Ba<sub>4</sub>WSnO<sub>8</sub> (barium tungsten tin oxide) (P4/mmm) was studied in mBEEF (remark: doubtful: it includes the strain energy of another functional's geometry), where its E<sub>f</sub> equals -2.60 eV per atom. Li<sub>2</sub>SrSe<sub>2</sub> (lithium strontium selenide) (P-3m1) was studied in HSE06, where its theoretical bandgap energy equals 3.83 eV. Within HSE06, ScPb<sub>2</sub>TaO<sub>6</sub> (scandium lead tantalum oxide) (P4/mbm) ([100] axis strained uniaxially by -1%) is found to have a theoretical smallest direct gap of 2.868 eV, a strain energy of 1.046 meV per atom and a uniaxial normal stress (compression negative) of -2.320 GPa. intermetallic CrMn<sub>3</sub>Ni<sub>2</sub> (Amm2) (+1.6% biaxial strain parallel to (001)) was studied in PBEsol, where its density of states within about 0.2 eV of the Fermi energy equals 1.388 states/eV per atom, its strain energy equals 7.569 meV per atom and its mean biaxial stress (tension positive) equals 6.997 GPa.